Simulation summary

With LAK on r2SCAN geometries, we obtain for a Zn atom (bonded to 4 O; 3.73 Å from the defect) at an O vacancy holding two H (charge 0; as two H on metals; the missing O was bonded to 2 In and 1 Ga; nearest metals Ga at 1.8 Å, In at 2.3 Å, In at 2.4 Å, Ga at 3.2 Å and Ga at 3.4 Å) in amorphous InGaZnO4 of low density (5.24 g/cm³) (remark: such values missed their lab check; a learned potential made the glass) a nuclear quadrupole coupling constant C_Q of ⁶⁷Zn of 25.6 MHz. Calculations on Br loss from VOBr3⁺ to give VOBr2⁺ in the gas phase with ωB97M-V//ωB97X-D3(BJ) (remark: not checked against measurements) yield a dissociation energy D_0 of 1.61 eV. With HSE06 on r2SCAN geometries, we obtain for an O atom (bonded to 3 In and 1 Zn; 3.76 Å from the defect) at an O vacancy (charge +2; the missing O was bonded to 2 In and 1 Zn; nearest metals In at 1.9 Å, Zn at 2.0 Å, In at 2.2 Å, In at 3.0 Å and In at 3.2 Å) in non-crystalline In-Zn oxide of metal composition In:Zn = 5:1 (remark: such values missed their lab check; a learned potential made the glass; the structure isn't a minimum in HSE06) a ¹⁷O QCC (C_Q) of 1.88 MHz. Calculations on lithium zinc germanide (LiZnGe) in P-6m2, No. 187 (r2SCAN structure) with DFT (r2SCAN) yield a ballistic-limit conductance per cross-sectional area, current crossing the (0001) plane of 0.202 ×10¹⁵ S/m², a ballistic-limit conductance per cross-sectional area, current crossing the (10-10) plane of 0.345 ×10¹⁵ S/m², a ballistic-limit conductance per cross-sectional area, current crossing the (11-20) plane of 0.338 ×10¹⁵ S/m² and a ballistic-limit conductance per cross-sectional area, current crossing the (10-11) plane of 0.327 ×10¹⁵ S/m².